DFT results

SiH2Cl2/NbSi2(10-12) (Si-terminated) was studied in optB88-vdW//rev-vdW-DF2 (remark: the same calculation in rev-vdW-DF2 missed its lab check; some starts fell apart, so it may be short-lived), where its adsorption energy (negative if bound) equals -0.79 eV and its formation energy (against HCl(g), SiH4(g) and H2(g)) equals -2.43 eV. Within rev-vdW-DF2//r2SCAN+rVV10, RuO4 adsorbed on fluorinated monoclinic HfO2(001) with 7.6 bridging F per nm² (coverage 0.95 per nm², intact) (remark: not checked against measurements; one of several forms of this termination; the surface is metastable, as it has a lower form) is found to have an adsorption energy (negative if bound) of -0.61 eV.